We ran r²SCAN on Mg5PbSSe4Te (space group Cm, monoclinic) (remark: doubtful: the cell and its end members may not have kept one structure) and found that its E_mix (ref. PbMg5S2Se4 and PbMg5Te2Se4, both Cm) is 19.79 meV atom⁻¹.